gaseous Mn2(CO)10⁻, doublet, anion of: dimanganese decacarbonyl by ωB97X-D3(BJ) → R_Mn–Mn 3.411 angstrom, shortest Mn–C distance 1.790 angstrom